Calculations on SiH₃* → SiH₂* + H* on Si-terminated IrSi(011) (b < a < c) with 15.3 Si nm⁻² preadsorbed (surface cell area 1.57 nm²) with harmonic transition-state theory on rev-vdW-DF2 (remark: this method missed its lab check on clean surfaces' barriers; the layer is metastable) yield a log10(k1/s⁻¹), forward step, T = 200 °C of 4.6, a log10(k1/s⁻¹), forward step, T = 300 °C of 6.0 and a log10(k1/s⁻¹), forward step, T = 400 °C of 7.0.
With harmonic transition-state theory on optB88-vdW//rev-vdW-DF2, we obtain for the reaction Mo(HN(CH3)2)(N(CH3)2)3(NH2)* → Mo(N(CH3)2)3(NH2)* + HN(CH3)2* on Mo/N-terminated β-Mo2N(001) (remark: the same calculation in rev-vdW-DF2 missed its lab check on barriers; the barrier may be too low, as DFT didn't follow the whole path) a log10(k1/s⁻¹), forward step, T = 200 °C of 7.5, a log10(k1/s⁻¹), forward step, T = 300 °C of 8.8, a log10(k1/s⁻¹), forward step, T = 400 °C of 9.7 and a log10(k_rev/s⁻¹) at 300 °C, per site at unit coverages of -3.4.
With harmonic transition-state theory on RPBE//rev-vdW-DF2, we obtain for the reaction Mo(cyclo[CCHCHCHCH])(Cp)* → Mo(Cp)* + cyclo[CCHCHCHCH]* on Mo/Si-terminated tetragonal MoSi2(110) (remark: an adsorbate's ring lies on the surface, and has nearly left its metal; the saddle has no imaginary mode on a rigid slab) a log10(k1/s⁻¹), forward step, T = 200 °C of 4.8, a log10(k1/s⁻¹), forward step, T = 300 °C of 6.2 and a log10(k1/s⁻¹), forward step, T = 400 °C of 7.2.
With harmonic transition-state theory on RPBE//rev-vdW-DF2, we obtain for the reaction Ru(cymene)(chd)* → Ru(chd)* + cymene* on Ru(10-15) (chd: 1,3-cyclohexadiene, cymene: p-cymene) (remark: an adsorbate's ring lies on the surface, and has nearly left its metal; the barrier may be too low, as DFT didn't follow the whole path) a log10(k1/s⁻¹), forward step, T = 200 °C of 4.8, a log10(k1/s⁻¹), forward step, T = 300 °C of 6.2 and a log10(k1/s⁻¹), forward step, T = 400 °C of 7.2.
Calculations on the reaction HfCp2Cl2* → HfCp2Cl* + Cl* on Si-terminated HfSi(210) (axes b < c < a) with harmonic transition-state theory on RPBE//rev-vdW-DF2 yield a log10(k1/s⁻¹), forward step, T = 200 °C of 10.0, a log10(k1/s⁻¹), forward step, T = 300 °C of 10.7, a log10(k1/s⁻¹), forward step, T = 400 °C of 11.1, a log10(k_rev/s⁻¹) at 300 °C, per site at unit coverages of 13.1 and a log10 of the reaction probability per incident gas molecule at 300 °C of -6.1.
With harmonic transition-state theory on optB88-vdW//rev-vdW-DF2, we obtain for the reaction CCCC* → CCC* + C* on Si-terminated tetragonal WSi2(112) (remark: the same calculation in rev-vdW-DF2 missed its lab check on barriers; the surface itself rearranges) a log10(k1/s⁻¹), forward step, T = 200 °C of -0.8, a log10(k1/s⁻¹), forward step, T = 300 °C of 1.8, a log10(k1/s⁻¹), forward step, T = 400 °C of 3.7 and a log10(k_rev/s⁻¹) at 300 °C, per site at unit coverages of 2.2.
With harmonic transition-state theory on RPBE//rev-vdW-DF2, we obtain for the reaction AlH3Cl* + Cu* → AlH2Cl* + CuH* on Al/Cu-terminated θ-CuAl2(101) (remark: the saddle is only one stage's, and another may be higher; DFT didn't follow the whole path) a log10 of the forward rate constant in site⁻¹ s⁻¹ at 200 °C and unit coverages of 11.1, a log10 of the forward rate constant in site⁻¹ s⁻¹ at 300 °C and unit coverages of 11.4, a log10 of the forward rate constant in site⁻¹ s⁻¹ at 400 °C and unit coverages of 11.6 and a log10(k_rev/s⁻¹) at 300 °C, per site at unit coverages of 8.5.
Calculations on the reaction Ru(Me-amd)2* → Ru(CH3NC(CH3)NCH2)(Me-amd)* + H* on Al/Ru-terminated RuAl(110) (Me-amd: N,N'-dimethylacetamidinate) with harmonic transition-state theory on rev-vdW-DF2 (remark: this method missed its lab check on barriers) yield a log10(k1/s⁻¹), forward step, T = 200 °C of 7.6, a log10(k1/s⁻¹), forward step, T = 300 °C of 8.5, a log10(k1/s⁻¹), forward step, T = 400 °C of 9.1 and a log10(k_rev/s⁻¹) at 300 °C, per site at unit coverages of 4.9.
Calculations on the reaction NiCp2* → Ni(Cp)* + (Cp)* on Ni/Si-terminated NiSi(111) precovered with 3.9 I per nm² (surface cell area 1.54 nm²) with harmonic transition-state theory on RPBE//rev-vdW-DF2 (remark: the layer rearranges into a higher form than its reference, and a lower one may exist; DFT didn't follow the whole path; may be too fast, as any rise to the separated fragments isn't counted; the reactant is unbound in this method, so this means little) yield a log10(k1/s⁻¹), forward step, T = 200 °C of -6.3, a log10(k1/s⁻¹), forward step, T = 300 °C of -3.0 and a log10(k1/s⁻¹), forward step, T = 400 °C of -0.6.
Calculations on the elementary step CH₂C(CH)CH₂* → CH₂C(C)CH₂* + H* on the Al/Cu-terminated η2-CuAl(001) surface, with cell axes ordered b < c < a with harmonic transition-state theory on rev-vdW-DF2 (remark: this method missed its lab check on barriers) yield a log10(k1/s⁻¹), forward step, T = 200 °C of -1.1, a log10(k1/s⁻¹), forward step, T = 300 °C of 1.4, a log10(k1/s⁻¹), forward step, T = 400 °C of 3.2 and a log10(k_rev/s⁻¹) at 300 °C, per site at unit coverages of 5.8.
With harmonic transition-state theory on rev-vdW-DF2, we obtain for the reaction ZrI* + H* → Zr* + HI* on Si-terminated ZrSi2(021) (axes c < a < b) (remark: this method missed its lab check on barriers; the path's real top is probably higher; probably too high; only an estimate, as no saddle converged) a log10 of the forward rate constant in site⁻¹ s⁻¹ at 200 °C and unit coverages of -13.0, a log10 of the forward rate constant in site⁻¹ s⁻¹ at 300 °C and unit coverages of -8.2, a log10 of the forward rate constant in site⁻¹ s⁻¹ at 400 °C and unit coverages of -4.8 and a log10(k_rev/s⁻¹) at 300 °C, per site at unit coverages of 12.2.
Calculations on the elementary step SiH₃CH₃* → SiH₂CH₃* + H* on Mo₃Si(110) (Si termination) with N(CH₃)₂ pre-adsorbed at 3.7 per nm² (surface cell area 1.35 nm²) with harmonic transition-state theory on optB88-vdW//rev-vdW-DF2 (remark: the same calculation in rev-vdW-DF2 missed its lab check on clean surfaces' barriers; the layer rearranges into a higher form than its reference, and a lower one may exist; the search may have missed a lower arrangement of the layer) yield a log10(k1/s⁻¹), forward step, T = 200 °C of 9.4, a log10(k1/s⁻¹), forward step, T = 300 °C of 10.1, a log10(k1/s⁻¹), forward step, T = 400 °C of 10.6, a log10(k_rev/s⁻¹) at 300 °C, per site at unit coverages of 10.9 and a log₁₀ of the reaction probability per gas-surface collision at 300 °C, without blocking by the layer of 0.0.
With harmonic transition-state theory on RPBE//rev-vdW-DF2, we obtain for CH₃CH(CH₃)O(ads) → CH₃CH(CH₂)O(ads) + H(ads) on C54-TiSi₂(131) (Si/Ti termination, a < b < c) a log10(k1/s⁻¹), forward step, T = 200 °C of -4.2, a log10(k1/s⁻¹), forward step, T = 300 °C of -1.4, a log10(k1/s⁻¹), forward step, T = 400 °C of 0.5 and a log10(k_rev/s⁻¹) at 300 °C, per site at unit coverages of 3.6.
With harmonic transition-state theory on RPBE//rev-vdW-DF2, we obtain for the decomposition of N₂H₄* to NH₂NH* + H* over Ir(111) in the presence of coadsorbed cyclopentadienyl (Cp) at 1.9 nm⁻² (surface cell area 1.61 nm²) (remark: the layer has a lower arrangement that the search missed) a log10(k1/s⁻¹), forward step, T = 200 °C of 2.5, a log10(k1/s⁻¹), forward step, T = 300 °C of 4.1, a log10(k1/s⁻¹), forward step, T = 400 °C of 5.3 and a log10(k_rev/s⁻¹) at 300 °C, per site at unit coverages of 5.4.
Calculations on SiBrCH₃* → SiCH₃* + Br* on Mo(110) with harmonic transition-state theory on RPBE//rev-vdW-DF2 (remark: the saddle is mainly another motion than the bond's breaking) yield a log10(k1/s⁻¹), forward step, T = 200 °C of 12.1, a log10(k1/s⁻¹), forward step, T = 300 °C of 12.1 and a log10(k1/s⁻¹), forward step, T = 400 °C of 12.2.
With harmonic transition-state theory on RPBE//rev-vdW-DF2, we obtain for Hf(NH₃)Br₂* dissociation into HfBr₂* and NH₃* on the Hf/N-terminated HfN(100) surface a log10(k1/s⁻¹), forward step, T = 200 °C of 4.6, a log10(k1/s⁻¹), forward step, T = 300 °C of 6.0, a log10(k1/s⁻¹), forward step, T = 400 °C of 7.1 and a log10(k_rev/s⁻¹) at 300 °C, per site at unit coverages of 6.4.
Calculations on the reaction of adsorbed cyclo[CCH₂CH₂CHCHCH₂CH₂CH] with adsorbed O to adsorbed cyclo[CCH₂CH₂CHCHCH₂CHCH] and OH on Rh(100) with harmonic transition-state theory on rev-vdW-DF2 (remark: this method missed its lab check on barriers) yield a log10 of the forward rate constant in site⁻¹ s⁻¹ at 200 °C and unit coverages of 2.8, a log10 of the forward rate constant in site⁻¹ s⁻¹ at 300 °C and unit coverages of 4.5, a log10 of the forward rate constant in site⁻¹ s⁻¹ at 400 °C and unit coverages of 5.7 and a log10(k_rev/s⁻¹) at 300 °C, per site at unit coverages of -0.5.
With harmonic transition-state theory on r2SCAN+rVV10//rev-vdW-DF2, we obtain for the surface dissociation step CH₃CHNHCH₃* + * → CH₃CNHCH₃* + H* on Co/Si-terminated CoSi₂(110) (remark: the same calculation in rev-vdW-DF2 missed its lab check on barriers) a log10(k1/s⁻¹), forward step, T = 200 °C of 2.7, a log10(k1/s⁻¹), forward step, T = 300 °C of 4.4, a log10(k1/s⁻¹), forward step, T = 400 °C of 5.7 and a log10(k_rev/s⁻¹) at 300 °C, per site at unit coverages of 7.7.
Calculations on the reaction Ni(dmap)* → Ni* + dmap* on Al/Ni-terminated NiAl(110) precovered with 5.3 Al(CH3) per nm² (0.94 nm² cell, dmap: 1-dimethylamino-2-propoxide) with harmonic transition-state theory on RPBE//rev-vdW-DF2 (remark: the saddle has no imaginary mode on a rigid slab; a lower path may have been missed; DFT didn't follow the whole path) yield a log10(k1/s⁻¹), forward step, T = 200 °C of 9.8, a log10(k1/s⁻¹), forward step, T = 300 °C of 10.4 and a log10(k1/s⁻¹), forward step, T = 400 °C of 10.8.
Calculations on the reaction TaH(NH3)Cp2* → Ta(NH3)Cp2* + H* on N-terminated ε-TaN(10-11) with harmonic transition-state theory on RPBE//rev-vdW-DF2 (remark: an adsorbate's ring lies on the surface, and has nearly left its metal; the barrier may be far too high, as the path may not begin at the reactant's lowest pose) yield a log10(k1/s⁻¹), forward step, T = 200 °C of 5.3, a log10(k1/s⁻¹), forward step, T = 300 °C of 6.5 and a log10(k1/s⁻¹), forward step, T = 400 °C of 7.4.
With harmonic transition-state theory on optB88-vdW//rev-vdW-DF2, we obtain for the reaction AlH2(N(CH3)3)* → AlH2* + N(CH3)3* on Al-terminated D023-ZrAl3(110) (remark: the same calculation in rev-vdW-DF2 missed its lab check on barriers) a log10(k1/s⁻¹), forward step, T = 200 °C of 7.1, a log10(k1/s⁻¹), forward step, T = 300 °C of 8.2, a log10(k1/s⁻¹), forward step, T = 400 °C of 9.0 and a log10(k_rev/s⁻¹) at 300 °C, per site at unit coverages of 7.9.
Calculations on the reaction Sc(Me-amd)Cp2* → Sc(Me-amd)(Cp)* + (Cp)* on Al/Sc-terminated Al3Sc(111) precovered with 10.3 Sc per nm² (2.03 nm² cell, Me-amd: N,N'-dimethylacetamidinate) with harmonic transition-state theory on rev-vdW-DF2 (remark: this method missed its lab check on clean surfaces' barriers; the program warned about an electronic state; an adsorbate's ring lies on the surface, and has nearly left its metal; an adsorbed state may be short-lived; it may split as it lands; the path may rise further; only an estimate, as no saddle converged; may be too fast, as any rise to the separated fragments isn't counted) yield a log10(k1/s⁻¹), forward step, T = 200 °C of 10.9, a log10(k1/s⁻¹), forward step, T = 300 °C of 11.2 and a log10(k1/s⁻¹), forward step, T = 400 °C of 11.4.
Calculations on the reaction SiBrCl2* → SiCl2* + Br* on Sc/Si-terminated ScSi(010) (axes c < a < b) with harmonic transition-state theory on optB88-vdW//rev-vdW-DF2 (remark: the same calculation in rev-vdW-DF2 missed its lab check on barriers) yield a log10(k1/s⁻¹), forward step, T = 200 °C of 11.9, a log10(k1/s⁻¹), forward step, T = 300 °C of 12.0, a log10(k1/s⁻¹), forward step, T = 400 °C of 12.1 and a log10(k_rev/s⁻¹) at 300 °C, per site at unit coverages of 0.7.
Calculations on the ligand-elimination step Pt(CH₂CHCH₂)* + H* → Pt* + CH₃CHCH₂* on Pt(111) with harmonic transition-state theory on r2SCAN+rVV10//rev-vdW-DF2 (remark: the same calculation in rev-vdW-DF2 missed its lab check on barriers; the saddle is only one stage's, and another may be higher; DFT didn't follow the whole path) yield a log10 of the forward rate constant in site⁻¹ s⁻¹ at 200 °C and unit coverages of 1.7, a log10 of the forward rate constant in site⁻¹ s⁻¹ at 300 °C and unit coverages of 3.6, a log10 of the forward rate constant in site⁻¹ s⁻¹ at 400 °C and unit coverages of 4.9 and a log10(k_rev/s⁻¹) at 300 °C, per site at unit coverages of 9.4.